Calculated properties

Sc₂₆HfN₂₇ [#225], non-spin-polarized by r²SCAN → mass density 4.67 g/cc, cohesive energy 6.64 eV atom⁻¹, D(EF) 0.059 per eV per atom